In4Al3P4As3 in Cm, S substituting for P (site 3 of 4), 1 in 12; r²SCAN; length of lattice vector a 7.123 angstrom; unit cell dimension b 4.110 angstrom; c-axis length 23.62 angstrom; ⟨dNN⟩ (dopant site, 4-fold coordination) 2.569 angstrom; atomic volume change ΔΩ/Ω0 0.357 %